DFT results

Q: What does DFT (r2SCAN) give for Ru4Al7Sb (P1) (middle pair)?
A: The shortest distance between the two Sb atoms is 3.446 Å.

Task: estimate the DFT (r2SCAN) result for Mg6Cd15Sb2Te19 (P1) (far pair).
Answer: shortest distance between the two Sb atoms 7.840 Å

Q: What does r2SCAN+D3(BJ) give for Ga3In9SbSe11 (#143) (far pair)?
A: The shortest distance between the two Sb atoms is 6.216 Å.

Task: estimate the DFT (r2SCAN) result for Ti5Ca3SbO12 (#1) (far pair).
Answer: shortest distance between the two Sb atoms 5.032 Å